ruthenium monosilicide (RuSi) (Pm-3m, No. 221), free-standing (110) nanofilm (thickness 0.41 nm), thickness of 2 atomic planes
functional: RPBE on rescaled r2SCAN geometries
g(EF), electronic density of states per atom at the Fermi level: 0.729 states/(eV atom)

amorphous phase of Ru80O20, amorphized by a melt-quench cycle
functional: DFT-PBEsol
remark: a learned potential made the glass
electronic DOS N(εF) per atom: 0.87 states/(eV atom)